First-principles data

* Nb₄N₃ in #139, Cl bound to the Nb vacancy, most stable of the nonequivalent Nb vacancy sites: r2SCAN (remark: not checked against measurements) base-10 logarithm of the number of vacancies per host atom needed to bind half of the chlorine atoms at 100 °C -38.5, base-10 logarithm of the number of vacancies per host atom needed to bind half of the chlorine atoms at 400 °C -21.8, base-10 logarithm of the number of vacancies per host atom needed to bind half of the chlorine atoms at 800 °C -14.0
* Ni₂Si in #62, Cl bound to the Ni vacancy, most stable of the nonequivalent Ni vacancy sites: r2SCAN (remark: not checked against measurements; the small cell strains the interstitial, raising its energy; includes the vacancy's move to another kind of site) base-10 logarithm of the number of vacancies per host atom needed to bind half of the chlorine atoms at 100 °C -31.9, base-10 logarithm of the number of vacancies per host atom needed to bind half of the chlorine atoms at 400 °C -18.0, base-10 logarithm of the number of vacancies per host atom needed to bind half of the chlorine atoms at 800 °C -11.6